Computed values

| formula | symmetry | case | functional | remark | result |
|---|---|---|---|---|---|
| ordered ZnS0.5Se0.5 | Cm | ε_biax = +1% in the (100) plane | PBEsol | - | computed energy gap 1.52 eV |
| ordered Sc0.5Al0.5N | R-3m | R-3m ordered phase, 12% dissimilar pairs | rev-vdW-DF2 | doubtful: it includes the strain energy of another functional's geometry | formation energy per atom -1.75 eV atom⁻¹ |